Computed values

PBEsol gives P42/nmc tetragonal HfO2, Al on 12.5% of cation sites, compensating O vacancies on 3.12% of O sites (clamped to the polar phase's (111) plane at +2% biaxial strain, in its own lowest orientation, one quasi-random Hf28Al4O62 cell) (remark: the same calculation in r2SCAN+rVV10 missed its lab check; the tetragonal cell is distorted, and is tetragonal only on average) a mean static permittivity (at fixed strain) of 27.9, a static permittivity normal to the film (at fixed strain, with its fourfold axis at about 55° to the film's normal) of 26.1, a lowest principal static permittivity (at fixed strain) of 18.9, a middle principal static permittivity (at fixed strain) of 28.7 and a highest principal static permittivity (at fixed strain) of 36.0.

PBEsol ΔSCF on r2SCAN+rVV10 geometries gives a Si atom (bonded to 2 H and 2 N, and to O of the surface) of intact adsorbed SiH2(NHtBu)2 on hydroxylated (-111) surface of monoclinic HfO2 with 2.3 terminal and 2.3 bridging OH groups per nm² (coverage 0.76 per nm²) (remark: not checked against measurements) a core-level Si 2p3/2 binding-energy shift (relative to Si bonded to 2 H and 2 N in gaseous SiH2(NHtBu)2) of -0.47 eV.

HISS predicts that V_O with added F near the a-SiO2/a-InGaZnO4 interface (1.2 Å into the amorphous InGaZnO4 from interface 2) (remark: one site in one model; includes a wider rearrangement of the stack; a lower structure may be missing; not checked against measurements) has a binding energy (positive if bound) relative to a free F atom (Fermi level at the VBM of amorphous InGaZnO4) of 2.68 eV and a binding energy (positive if bound) relative to a free F atom (Fermi level at mid-gap of amorphous InGaZnO4) of 4.46 eV.

B2GP-PLYP-D3(BJ)//ωB97X-D3(BJ) predicts that the gas-phase ion-pair formation e⁻ + SbMe → Sb⁺ + CH3⁻ + e⁻ (remark: not checked against measurements; an atom's spin-orbit lowering may be too small) has a thermochemical threshold energy at 0 K of 10.68 eV.

transition-state theory on r2SCAN+rVV10 (no better than guessing on published processes) predicts that the initial uptake of tetrakis(tert-butoxo)hafnium with no inhibitor on clean Mo(110) compared with amorphous HfO2 with an OH density of 6.7 nm⁻² (precursor at 10 Pa) (remark: this method missed its lab check on sticking probabilities; first steps on ideal surfaces, not a film's selectivity; one patch of a glass that a learned potential made; this approach missed its lab check on selectivity; uptake on Mo(110) may be too high) has a log10 of the uptake rate on Mo(110) over that on HfO2 (150 °C) of 0.0, a log10 of the uptake rate on Mo(110) over that on HfO2 (250 °C) of 0.0 and a log10 of the uptake rate on Mo(110) over that on HfO2 (350 °C) of 0.0.

HSE06 on r2SCAN geometries predicts that an O atom (bonded to 1 In and 2 Ga; 3.97 Å from the defect) at interstitial H (charge -1; as a hydroxyl; nearest metals Ga at 2.5 Å, Ga at 2.5 Å, Ga at 2.8 Å, Ga at 2.9 Å and In at 3.0 Å) in non-crystalline InGaZnO4 (remark: such values missed their lab check; a learned potential made the glass; metals trap two of the electrons, and in HSE06 such forms are almost never as stable as charge +1; includes a lasting rearrangement of the glass) has a quadrupole coupling C_Q of ¹⁷O of 5.49 MHz.

ωB97M-V//PBE0-D3(BJ) predicts that the gas-phase reaction In(hfac)3 → In(hfac)2 + hfac (hfac: hexafluoroacetylacetonato) (remark: not checked against measurements) has a bond dissociation enthalpy at 298 K of 388.9 kJ/mol, a Gibbs energy of reaction at 298 K and 1 bar of 319 kJ/mol, a Gibbs energy of reaction at 500 K and 1 bar of 269 kJ/mol and a Gibbs energy of reaction at 700 K and 1 bar of 220 kJ/mol.

r2SCAN predicts that H interstitial in 4:1:1 (In:Ga:Sn) amorphous In-Ga-Sn oxide (charge +1, as a hydroxyl whose O is bonded to Ga at 2.03 Å, Sn at 2.31 Å, In at 2.35 Å, with the next O 1.4 Å from H) (remark: a learned potential made the glass; this method's wavenumbers just missed their lab check) has a harmonic O-H stretch wavenumber of 2174 cm-1, a O-H bond length of 1.049 Å and a Bader charge of H of 0.63 e.

ωB97M-V//ωB97X-D3(BJ) gives the gas-phase dissociation Hacnac⁻ → CH3NHC(CH2)CHC(O)CH3⁻ + H (parent molecule: 4-methylamino-3-penten-2-one) (remark: not checked against measurements; more diffuse functions might bind the anion more; the ion is at best metastable; a dipole-bound anion wouldn't show in this basis) a dissociation energy at 0 K of 1.62 eV.

r2SCAN-D4/SMD//B3LYP-D4 gives the HF-induced Si-Si cleavage of the SiGe model cluster SiH(GeH3)2-SiH3 in water (3 further explicit waters, etchant at 1 mol/L, direct path with no adduct) (remark: this method missed its lab check; the change with temperature is unreliable) a log10 of the Eyring rate per bond in s⁻¹ (80 °C, 1 mol/L of etchant) of -6.4.

HSE06 ΔSCF predicts that an N atom (bonded to 1 H at 1.05 Å and 3 Si at 1.84 to 1.89 Å; bonded to the added H; 0.1 Å into the amorphous Si4O5N2 from the interface) at interstitial H (charge +1; at the interface) in a stack of (001)Si/Si4O5N2 structure (remark: atoms' shifts narrowly missed their lab check; one small model of the interface) has a core-level N 1s binding-energy shift (relative to the same atom without the defect) of 2.40 eV.

ωB97M-V/SMD//B3LYP-D4 with 12 explicit outer waters plus a DLPNO-CCSD(T) correction found without them gives C3H4N2 binding to [In(H2O)6]³⁺ in water (giving [In(C3H4N2)(H2O)5]³⁺ + H2O) (ligand, in any protonation state: imidazole) (remark: the same calculation in ωB97M-V/SMD missed its lab check; the method's mean absolute error on like measurements is 2.3 log units) a log10 of the binding constant at 25 °C of 6.7.

HSE06 gives a missing Si atom near the interface of SiO2 with Si(001) (model 3) (3.3 Å into the Si from interface 2, at a site bonded to 4 Si) (remark: one site in one model; one charge is only metastable; a nearby site is lower; a lower state of another sort isn't counted; includes a wider rearrangement of the stack; the defect moves or rebonds away from this site; this method missed its lab check) a transition level above valence band of Si (0/-1) of 1.23 eV, a transition level below conduction band of Si (0/-1) of -0.10 eV, a transition level above valence band of amorphous SiO2 (0/-1) of 5.38 eV and a transition level below conduction band of amorphous SiO2 (0/-1) of 2.09 eV.

r2SCAN on PBEsol geometries predicts that a random distribution of interstitial hydrogen in tungsten [#229] (3.0 per 100 lattice sites) has a rough share of the projected density of states at the Fermi level (on W) of 100 % and a rough share of the projected density of states at the Fermi level (on H) of 0.0 %.

r2SCAN+rVV10 gives a regular Si-O bond near the interface of SiO2 on the polar faces of 4H-SiC (1.7 Å into the amorphous SiO2 from interface 1, the Si face, (0001), of 4H-SiC against SiO2, total charge 0, reaction: Si-O + H2 → Si-H + H-O) (remark: one path at one site in one model; not checked against measurements) an energy of the initial state relative to the neutral site alone and H2 in the gas of 0.57 eV, an energy of the transition state relative to the neutral site alone and H2 in the gas of 3.59 eV and an energy of the final state relative to the neutral site alone and H2 in the gas of 2.48 eV.

BEEF-vdW on rescaled rev-vdW-DF2 geometries gives a single Ga-for-Ni substitution 3.8 Å under the terminating Si plane of NiSi2(111) (remark: the same calculation in rev-vdW-DF2 missed its lab check on pure metals) a substitution energy (Ga taken from gaseous GaH3 minus 3/2 H2, Ni returned to ferromagnetic solid Ni) of 1.88 eV.

LAK on r2SCAN geometries gives an O atom (bonded to 2 Ga and 1 Zn; 2.65 Å from the defect) at an O vacancy (charge +2; the missing O was bonded to 1 Ga and 2 Zn; nearest metals Ga at 1.8 Å, Zn at 2.1 Å, Zn at 2.2 Å, Ga at 3.2 Å and Zn at 3.5 Å) in amorphous oxide of Ga and Zn in the atomic ratio 1:1 (remark: such values missed their lab check; a learned potential made the glass) a quadrupole coupling C_Q of ¹⁷O of 4.80 MHz.

LAK + Landauer transport gives N at the 70° (10 -6 -4 1)/(8 -6 -2 -9) asymmetric GB in hcp Ru (lowest arrangement found, 1.99 solute atoms per nm²) (remark: the same calculation in r2SCAN missed its lab check on pure metals' clean boundaries; a lower structure may exist) a specific resistance added to the clean boundary's of 0.016 fΩ m², a specific resistance of 0.781 fΩ m², a mean electron reflection probability (incident from the (10 -6 -4 1) grain) of 52.4 %, a mean electron reflection probability (incident from the (8 -6 -2 -9) grain) of 58.1 % and a Landauer conductance per area of 0.7073 ×10¹⁵ S/m².

transition-state theory on optB88-vdW//r2SCAN+rVV10 predicts that the reaction Ru(EtCp)(dmpd) → Ru(dmpd)* + EtCp* (Ru(EtCp)(dmpd) = (2,4-dimethylpentadienyl)(ethylcyclopentadienyl)ruthenium) at a full inhibitor layer of butanethiol (bound by BuSH → C4H9S* + ½ H2; 5.6 per nm²) on clean TiN(100) surface (1.78 nm² cell, gas at 10 Pa) (remark: not checked against measurements; a structure isn't fully relaxed; a surface atom is drawn up, over an unknown barrier; from a constrained structure, not a true saddle; its electronic state is in doubt; the final products' energy is unknown; the inhibitors move aside, over an unknown barrier; the reference layer relaxed to a lower form; with estimated vibrations) has a log10 of the net rate per site in s⁻¹, ignoring competing reactions (150 °C) of -86.3, a log10 of the net rate per site in s⁻¹, ignoring competing reactions (250 °C) of -70.0 and a log10 of the net rate per site in s⁻¹, ignoring competing reactions (350 °C) of -58.9.

r2SCAN+rVV10 predicts that one lithium atom on an unsupported 1H-WSe2 monolayer with two neighbouring columns of selenium removed (where it lands) has a Bader charge of Li of 0.90 e, a Hirshfeld moment of Li of 0.00 μB, a net spin moment of 1 μB, a shortest Li-Se distance of 2.51 Å and a shortest Li-W distance of 2.86 Å.

HSE06-D3//r2SCAN+rVV10 predicts that iPrOH adsorbed on amorphous Si2N2O with 1.7 NH2, 3.4 OH and 3.4 NH per nm² (coverage 0.85 per nm², intact) (remark: not checked against measurements; one small patch, and a learned potential made the glass; the surface is metastable, as it has a lower form) has an adsorption energy (negative if bound) of -0.97 eV.

r2SCAN on HSE06 geometries predicts that interstitial B in 4H-SiC [P63mc] (4H polytype, charge +2, spin 1/2, about C3v symmetry, nucleus: Si with 4 C at 1.87 to 2.02 Å, 3.67 Å from the atom with the most spin, mean of 3 alike) has a net spin on the atom (in its Voronoi cell) of 0.019 electrons.

B3LYP-D4/C-PCM predicts that the first transition state in the aqueous cleavage of the Ti-O bond of Ti(OH)3-OTi(OH)3 (a cluster model of TiO2) by H2O2 (keeping its O-O bond) (3 further explicit waters, etchant at 1 mol/L, a path on which the metal first binds the new group; at this point: Ti-O forms) has a Ti-O distance (bond to the leaving group) of 1.810 Å, a magnitude of the imaginary frequency of 76 cm-1, a Ti-O distance (forming bond) of 3.050 Å and an angle between the forming bond and the bond to the leaving group of 75 degrees.

ωB97M-V//r2SCAN+rVV10 gives the reaction Al* + 3 HCl(g) + PMe3(g) → Al vacancy holding 3 H + AlCl3(PMe3)(g) at a top Al atom (originally bonded to 3 O) on clean α-Al2O3(0001) (1.37 nm² cell) (remark: not checked against measurements) an overall reaction energy per atom removed of -2.80 eV.

PBEsol on HSE06 geometries predicts that a complex of a fluorine substitutional on oxygen and a nitrogen substitutional on oxygen (FO–NO) in bixbyite indium oxide (charge +1, spin 1/2, about C1 symmetry, nucleus: N with 4 In at 2.11 to 2.54 Å, part of the defect and with the most spin) has an isotropic ¹⁴N hyperfine coupling a of 20.8 MHz, an axial ¹⁴N hyperfine coupling b (A∥ = a + 2b) of 32.9 MHz, a quadrupole coupling eQVzz/h of ¹⁴N of 4.59 MHz and a net spin on the atom (in its Voronoi cell) of 0.761 electrons.

r2SCAN+rVV10 gives wurtzite AlN with Lu on 8.33% of the cation sites ((0001) film at 0% biaxial strain, one quasi-random Al44Lu4N48 cell) an effective coordination number of Al of 4.0, a mean bond length of Al of 1.897 Å, an effective coordination number of Lu of 4.0, a mean bond length of Lu of 2.136 Å, an effective coordination number of N of 3.9 and a mean bond length of N of 1.905 Å.

ωB97M-V without VV10//ωB97X-D3(BJ) gives gaseous FeI(CO)4 (name: tetracarbonyliodoiron) a dipole moment of 3.15 D.

harmonic transition-state theory on rev-vdW-DF2 gives decomposition of adsorbed CCN to adsorbed CN and adsorbed atomic carbon on Si-terminated Mo3Si(110) (remark: this method missed its lab check on barriers) a log10 of the forward rate constant in s⁻¹ (200 °C) of -2.8, a log10 of the forward rate constant in s⁻¹ (300 °C) of 0.1, a log10 of the forward rate constant in s⁻¹ (400 °C) of 2.2 and a log10 of the backward rate constant in s⁻¹ (300 °C, per site at unit coverages) of 7.8.

B2GP-PLYP-D3(BJ)//ωB97X-D3(BJ) predicts that the gas-phase ion-pair formation e⁻ + Hmmp → CH3OCH2C(CH3)OH⁺ + CH3⁻ + e⁻ (parent molecule: 1-methoxy-2-methyl-2-propanol) (remark: not checked against measurements) has a thermochemical threshold energy at 0 K of 9.48 eV.

LC-ωPBE-D3(BJ)/SMD//B3LYP-D4 predicts that the reaction of the HF2⁻ anion with Si(OSiH3)F2–OSiH3 (model compound for SiO2) that cleaves the Si–O linkage in water (3 further explicit waters, etchant at 1 mol/L, associative path) (remark: this method missed its lab check) has a Gibbs energy of the product complex relative to the separated reactants (25 °C) of -1.7 kJ/mol.

transition-state theory on optB88-vdW//r2SCAN+rVV10 gives the reaction C5H15N2Si* + H* → CH4 + C4H12N2Si* at a full inhibitor layer of tris(dimethylamino)(methyl)silane (bound by SiMe(NMe2)3 + H* → SiC5H15N2* + C2H7N; 1.4 per nm²) on OH-terminated amorphous SiO2 (4.1 OH nm⁻²) (1.45 nm² cell) (remark: r2SCAN+rVV10 missed its lab check on layers' densities and losses; one patch of a glass that a learned potential made; the slab has a lower form) a Arrhenius activation energy of desorption of the gaseous product (250 °C) of 0.13 eV and a log10 of the rate constant of desorption of the gaseous product in s⁻¹ (250 °C) of 11.0.

BEEF-vdW on rev-vdW-DF2 geometries predicts that an ordered monolayer of the carboxylic acid C9H18O2 (R-COOH → RCOO* + ½ H2, R = octyl) on bare Ag(111) (3.97 molecules per nm², 2 per cell) (remark: this kind of calculation missed its lab check; such changes were mostly too negative) has a change in work function on coating of -0.02 eV.